MgCuAs (Pnma) by r2SCAN => density 5.56 g/cm^3, formation energy ΔE$_{cp}$ relative to the most competing phases 15 meV per atom, cohesion energy 3.26 eV/atom
Th4OsAs3 (P4/nmm) by r2SCAN => density 10.41 g/cm^3, cohesion energy 6.31 eV/atom, N(E$_{F}$) 0.60 per eV per atom